PET-OMAD-S (machine-learned potential) predicts that TiMoN₂ (space group P-6m2, hexagonal) has a bulk modulus of 297 GPa.
PET-OMat-S (machine-learned potential) gives Ba₂HfZrO₆ (space group P4/mmm, tetragonal) a bulk modulus of 154 GPa.
SevenNet-l3i5 (machine-learned potential) gives RuCo₅Ni (space group Cm, monoclinic) a bulk modulus of 207 GPa.
PBE predicts that Hg₄ZnTe₅ (space group I-4m2, tetragonal) has a bulk modulus of 36 GPa.
PET-OMat-S (machine-learned potential) predicts that SnSi₂Ge₃ (space group I-4m2, tetragonal) has a bulk modulus of 60 GPa.
PBE gives SiCO₄ (space group C222₁, orthorhombic) a bulk modulus of 54 GPa.
PET-OMat-S (machine-learned potential) gives Ni₂CuSn (space group Ama2, orthorhombic) a bulk modulus of 147 GPa.
PET-OMat-S+D3(BJ) (machine-learned potential) gives Rb2Au2I3Cl3 (space group P1) a bulk modulus of 11 GPa.